crystal, symmetry, case, functional, remark, total magnetic moment per atom [μ_B/atom]
Fe4Co, No. 69, -, DFT (LDA), -, 2.39
Mn3Ge (10-11), No. 194, slab thickness = 15.0 Å, DFT (r2SCAN), -, 2.75
Tl2MnSiSe4 (100), No. 121, slab thickness = 7.9 Å, r2SCAN+rVV10, not the ground state, 0.62
Fe2ZnAl (100), No. 119, slab thickness = 5.4 Å, DFT-PBEsol, -, 1.12
Ba3Ni2O6 (101), No. 139, slab thickness = 7.6 Å, hybrid DFT (HSE06), -, 0.36
RbGdO2, No. 166, -, DFT (LDA), -, 1.75
FeAu4Zn3, No. 123, -, DFT (r2SCAN), -, 0.40
CuS2C2O6F6, No. 2, "sheet, 1 ML", r2SCAN+D3(BJ), -, 0.06